Formula & Symmetry & Theory & Volume [Å³/atom] \\
\hline
BaPbS2 & Pm & WC & 29.5 \\